## ordered Na$_{3}$OBr$_{0.5}$Cl$_{0.5}$ (No. 225), Se$_{\mathrm{Br}}$ defect, 1 out of 4
WC results
remark: doubtful: it includes the strain energy of another functional's geometry
substitutional energy: 2.07 eV

## ScInAl$_{2}$O$_{6}$ (No. 164), Ge$_{\mathrm{Al}}$ defect, 1 out of 6
DFT (r2SCAN) results
remark: doubtful: it includes the strain energy of another functional's geometry
substitutional energy: 5.99 eV

## wurtzite MgTe, Bi$_{\mathrm{Te}}$ defect, biaxial ε$_{∥}$ = -0.5% on (0001), doping level 1/18
DFT (PBE) results
a: 4.585 Å
lattice constant c: 7.588 Å
average distance from the dopant site to its 4 nearest neighbors: 2.892 Å
atomic volume change ΔΩ/Ω$_{0}$: 0.778 %

## HgIn$_{2}$S$_{4}$ thiospinel
PET-MAD-S 1.6 (machine-learned potential) results
E$_{f}$: -0.67 eV atom⁻¹

## Si$_{2}$C (No. 44), (100) facet, 6.5 Å thick
DFT (PBEsol) results
remark: doubtful: it includes the strain energy of another functional's geometry
surface energy σ: 1.87 J/m2

## Ti$_{5}$VN$_{6}$ (No. 12), (100) facet, 12.6 Å thick
DFT-LDA results
surface energy σ: 1.57 J/m2

## TaMoS4 (Pm), sheet, 2 layers
optB88-vdW results
energy of cleavage: 0.49 J/m2

## vacancy-ordered double perovskite Rb$_{2}$SnBr$_{6}$, v$_{\mathrm{Sn}}^{×}$ defect, 36 atoms per supercell, pure elements as reference
PET-OMat-S (machine-learned potential) results
remark: doubtful: the cell's symmetry or starting geometry may have kept it from a lower structure
E$_{form}$: 7.24 eV

## LuNi$_{2}$B$_{2}$C (No. 139), (100) facet, 5.1 Å thick
DFT (r2SCAN) results
remark: doubtful: it includes the strain energy of another functional's geometry
surface energy σ: 2.51 J/m2

## Ge$_{2}$SiC$_{3}$ (No. 8), Si$_{\mathrm{C}}^{×}$ defect (site 3 of 3), periodic cell with 36 atoms
DFT (r2SCAN) results
maximum host-atom displacement: 0.283 Å

## NbMoS$_{4}$, As$_{\mathrm{S}}$ defect (next to 2 Mo and 1 Nb) in a sheet, doped with 6.25% arsenic
DFT (PBEsol) results
remark: doubtful
vacuum work function: 6.00 eV

## Sc3Ga5BAl3N12 (P31m)
hybrid DFT (HSE06) results
computed band gap: 3.55 eV

## GeSi2N4 (Pm), C substituting for N (site 4 of 8), 1 in 16
rVV10 results
remark: doubtful: it includes the strain energy of another functional's geometry
substitutional energy: 3.12 eV

## NiAl$_{3}$ (No. 12), (010) facet, 4.2 Å thick
DFT (PBEsol) results
vacuum work function: 4.50 eV

## Y2ClF, sheet
DFT (PBE) results
remark: doubtful: the cell and its end members may not have kept one structure
enthalpy of mixing from the two-dimensional end members YCl and YF of the same structure type: -34.49 meV/atom

## ordered AlW$_{0.5}$Mo$_{1.5}$ (No. 10)
EAM (force field) results
Debye temperature from elastic wave velocities: 356.8 K